First-principles data

r2SCAN + spin-orbit coupling predicts that tetragonal Sn1 Sr4 Te5 [I4/mmm, tetragonal] (remark: The undoped crystal's own electrons and holes change the coefficient by 10 μV/K or more up to 10¹⁸ per cm³ at 900 K, and the second set's often at heavier doping and lower temperature too. Those values hang on the gap, and on giving electrons and holes the same relaxation time. r2SCAN usually makes a gap too narrow. HSE06 gives these bands a gap of 1.08 eV) has an equilibrium electron-hole pair density of the undoped crystal at 600 K of 5.9e+15 cm⁻³ and an equilibrium electron-hole pair density of the undoped crystal at 900 K of 2e+17 cm⁻³.

HSE06 + spin-orbit coupling gives orthorhombic As1 Ru1 Sb1 [Pmn2_1, orthorhombic] an equilibrium electron-hole pair density of the undoped crystal at 600 K of 7.5e+16 cm⁻³ and an equilibrium electron-hole pair density of the undoped crystal at 900 K of 1.9e+18 cm⁻³.

r2SCAN + spin-orbit coupling predicts that trigonal cesium hexachlorocerate(IV) [P-3m1, trigonal] has an equilibrium electron-hole pair density of the undoped crystal at 900 K of 5.3e+16 cm⁻³.

r2SCAN + spin-orbit coupling gives hexagonal Mo1 Ni1 P2 [P6_3/mmc, hexagonal] (remark: The undoped crystal's own electrons and holes change the coefficient by 10 μV/K or more up to 10²¹ per cm³ at 300 K, up to 10²¹ at 600 K and up to 10²¹ at 900 K, and the second set's often at heavier doping and lower temperature too. Those values, of which some even have their sign reversed, hang on the overlap, and on giving electrons and holes the same relaxation time. r2SCAN can close a real gap. HSE06 gives these bands no gap) an equilibrium electron-hole pair density of the undoped crystal at 300 K of 2e+21 cm⁻³, an equilibrium electron-hole pair density of the undoped crystal at 600 K of 2e+21 cm⁻³ and an equilibrium electron-hole pair density of the undoped crystal at 900 K of 2.2e+21 cm⁻³.